{"formula": "Pt3Ni3GeSi5", "sg": "Pm", "case": "+3.6% shear strain between [010] and [001]", "xc": "SevenNet-0 (machine-learned potential)", "total energy per atom referenced to zero strain [meV per atom]": -1.042, "tangential stress [GPa]": -0.345}